Calculations on one F atom replacing one O atom in amorphous Ga-Zn oxide (Ga:Zn atomic ratio 5:1) (O site, first coordination shell in the undefected structure: 3 Ga at 1.81, 1.87, 1.96 Å) with HSE06 (relaxed in HSE06) (remark: a learned potential made the glass; not checked against measurements; one site in one model; one of its charges may have a lower form; includes a lasting rearrangement of the glass) yield a (+/−) transition level below the conduction band of -0.09 eV.